Calculated properties

r²SCAN gives MgHfZn2 (R-3m) (remark: the magnetic order is undecided) a largest atomic magnetic moment of 0.65 μB, a spontaneous magnetization of 0.00 T, an absolute value of the spin polarization at EF of 0.00 % and an energy of the lowest non-ferromagnetic order relative to the ferromagnetic state of -1 meV per magnetic atom.
r²SCAN+U gives Ni7Fe22O40 (P-1) a largest atomic magnetic moment of 4.00 μB, a spontaneous magnetization of 0.54 T and an energy of the lowest non-ferromagnetic order relative to the ferromagnetic state of -189 meV per magnetic atom.
r²SCAN gives ScSi3Y3 (Cc) (remark: the magnetic order is undecided) a largest atomic magnetic moment of 0.27 μB, a spontaneous magnetization of 0.08 T and an absolute value of the spin polarization at EF of 33 %.
r²SCAN+rVV10 predicts that Co4Pd (R-3m) has a largest atomic magnetic moment of 2.02 μB, a spontaneous magnetization of 1.54 T, an absolute value of the spin polarization at EF of 64 % and an energy of the lowest non-ferromagnetic order relative to the ferromagnetic state of 20 meV per magnetic atom.
r²SCAN+U gives Ni2O4Pt (Cmmm) a largest atomic magnetic moment of 1.69 μB, a spontaneous magnetization of 0.00 T and an energy of the lowest non-ferromagnetic order relative to the ferromagnetic state of -84 meV per magnetic atom.
r²SCAN predicts that CoN4NbSr3 (P21/c) has a largest atomic magnetic moment of 1.61 μB, a spontaneous magnetization of 0.00 T and an energy of the lowest non-ferromagnetic order relative to the ferromagnetic state of -1 meV per magnetic atom.
r²SCAN predicts that Gd2TaO5 (Cm) (remark: the magnetic order is undecided) has a largest atomic magnetic moment of 6.87 μB, a spontaneous magnetization of 0.00 T and an energy of the lowest non-ferromagnetic order relative to the ferromagnetic state of -2 meV per magnetic atom.
r²SCAN+U gives B12Cu6O25 (P1) (remark: the magnetic order is undecided) a largest atomic magnetic moment of 0.74 μB, a spontaneous magnetization of 0.12 T and an energy of the lowest non-ferromagnetic order relative to the ferromagnetic state of -1 meV per magnetic atom.
r²SCAN predicts that Ca3NbO5 (P21/c) has a largest atomic magnetic moment of 0.37 μB, a spontaneous magnetization of 0.00 T and an energy of the lowest non-ferromagnetic order relative to the ferromagnetic state of -16 meV per magnetic atom.
r²SCAN gives O6RuSi2 (P21) a largest atomic magnetic moment of 1.05 μB, a spontaneous magnetization of 0.00 T and an absolute value of the spin polarization at EF of 0.00 %.
r²SCAN+U predicts that CrNb2O6 (P42/mnm) has a largest atomic magnetic moment of 2.48 μB, a spontaneous magnetization of 0.00 T and an energy of the lowest non-ferromagnetic order relative to the ferromagnetic state of -2 meV per magnetic atom.
r²SCAN predicts that Ge2VZr (Immm) has a largest atomic magnetic moment of 1.22 μB, a spontaneous magnetization of 0.00 T, an absolute value of the spin polarization at EF of 1 % and an energy of the lowest non-ferromagnetic order relative to the ferromagnetic state of -32 meV per magnetic atom.
LDA predicts that VPdAs (P-62m) has a largest atomic magnetic moment of 1.21 μB, a spontaneous magnetization of 0.00 T, an absolute value of the spin polarization at EF of 0.00 % and an energy of the lowest non-ferromagnetic order relative to the ferromagnetic state of -15 meV per magnetic atom.
r²SCAN gives FeNi4 (I4/m) a largest atomic magnetic moment of 3.09 μB, a spontaneous magnetization of 1.26 T, an absolute value of the spin polarization at EF of 72 % and an energy of the lowest non-ferromagnetic order relative to the ferromagnetic state of 70 meV per magnetic atom. Experiment gives FeNi4 (Fm-3m) a saturation magnetisation of 1.06 T.
r²SCAN+rVV10 predicts that MnNb2S6Ta (Cmc21) has a largest atomic magnetic moment of 4.02 μB, a spontaneous magnetization of 0.00 T, an absolute value of the spin polarization at EF of 0.00 % and an energy of the lowest non-ferromagnetic order relative to the ferromagnetic state of -6 meV per magnetic atom.
r²SCAN+U predicts that Ca2VO4 (Cmce) (remark: the magnetic order is undecided) has a largest atomic magnetic moment of 0.76 μB, a spontaneous magnetization of 0.00 T and an energy of the lowest non-ferromagnetic order relative to the ferromagnetic state of -1 meV per magnetic atom.
r²SCAN predicts that TcFe2B (I-4) has a largest atomic magnetic moment of 2.60 μB, a spontaneous magnetization of 1.38 T, an absolute value of the spin polarization at EF of 18 % and an energy of the lowest non-ferromagnetic order relative to the ferromagnetic state of 23 meV per magnetic atom.
r²SCAN+U predicts that Br2CoFLi (Amm2) has a largest atomic magnetic moment of 2.62 μB, a spontaneous magnetization of 0.00 T and an energy of the lowest non-ferromagnetic order relative to the ferromagnetic state of -1 meV per magnetic atom.
r²SCAN+U+rVV10 gives Bi2Ni2O5 (P-1) a largest atomic magnetic moment of 1.67 μB, a spontaneous magnetization of 0.00 T and an energy of the lowest non-ferromagnetic order relative to the ferromagnetic state of -55 meV per magnetic atom.
r²SCAN+rVV10 predicts that ZnFeAl2Te6 (P-1) (remark: the magnetic order is undecided) has a largest atomic magnetic moment of 2.84 μB, a spontaneous magnetization of 0.01 T, an absolute value of the spin polarization at EF of 0.00 % and an energy of the lowest non-ferromagnetic order relative to the ferromagnetic state of -4 meV per magnetic atom.
r²SCAN predicts that Mg2Ta7V2Be32C26 (R3m) has a largest atomic magnetic moment of 0.61 μB, a spontaneous magnetization of 0.00 T, an absolute value of the spin polarization at EF of 0.00 % and an energy of the lowest non-ferromagnetic order relative to the ferromagnetic state of -20 meV per magnetic atom.
r²SCAN+U+rVV10 gives Cl6Fe2Ni (P21) (remark: the magnetic order is undecided) a largest atomic magnetic moment of 3.60 μB, a spontaneous magnetization of 0.62 T and an energy of the lowest non-ferromagnetic order relative to the ferromagnetic state of -1 meV per magnetic atom.
r²SCAN predicts that In5NiV2 (P4/mbm) has a largest atomic magnetic moment of 2.54 μB, a spontaneous magnetization of 0.00 T, an absolute value of the spin polarization at EF of 0.00 % and an energy of the lowest non-ferromagnetic order relative to the ferromagnetic state of -426 meV per magnetic atom.
r²SCAN+rVV10 gives AuMnNbS4 (P-3m1) (remark: the magnetic order is undecided) a largest atomic magnetic moment of 3.31 μB, a spontaneous magnetization of 0.31 T, an absolute value of the spin polarization at EF of 47 % and an energy of the lowest non-ferromagnetic order relative to the ferromagnetic state of 0.0 meV per magnetic atom.
r²SCAN+U gives F4NiPd (P21/c) a largest atomic magnetic moment of 1.73 μB, a spontaneous magnetization of 0.00 T and an energy of the lowest non-ferromagnetic order relative to the ferromagnetic state of -45 meV per magnetic atom.
r²SCAN predicts that B2Y5 (P-6m2) (remark: the magnetic order is undecided) has a largest atomic magnetic moment of 0.38 μB, a spontaneous magnetization of 0.02 T, an absolute value of the spin polarization at EF of 9 % and an energy of the lowest non-ferromagnetic order relative to the ferromagnetic state of -5 meV per magnetic atom.
r²SCAN+U gives AgMg2NiFe2O4(BO3)2 (Pbam) a largest atomic magnetic moment of 3.99 μB, a spontaneous magnetization of 0.00 T and an energy of the lowest non-ferromagnetic order relative to the ferromagnetic state of -46 meV per magnetic atom.
r²SCAN+U gives HfNa3O5W (C2/m) a largest atomic magnetic moment of 1.45 μB, a spontaneous magnetization of 0.00 T and an energy of the lowest non-ferromagnetic order relative to the ferromagnetic state of -137 meV per magnetic atom.
r²SCAN gives CMn3V (Pm-3m) a largest atomic magnetic moment of 2.82 μB, a spontaneous magnetization of 1.17 T and an absolute value of the spin polarization at EF of 14 %.
r²SCAN gives CsAg3F9 (P6/mmm) a largest atomic magnetic moment of 0.40 μB, a spontaneous magnetization of 0.00 T, an absolute value of the spin polarization at EF of 0.00 % and an energy of the lowest non-ferromagnetic order relative to the ferromagnetic state of -11 meV per magnetic atom.
PBEsol predicts that Al2Fe6NbSc3 (Cm) (remark: the magnetic order is undecided) has a largest atomic magnetic moment of 1.34 μB, a spontaneous magnetization of 0.40 T, an absolute value of the spin polarization at EF of 4 % and an energy of the lowest non-ferromagnetic order relative to the ferromagnetic state of 2 meV per magnetic atom.
r²SCAN+rVV10 gives FeGeS2 (C2/c) a largest atomic magnetic moment of 3.17 μB, a spontaneous magnetization of 0.00 T and an energy of the lowest non-ferromagnetic order relative to the ferromagnetic state of -160 meV per magnetic atom.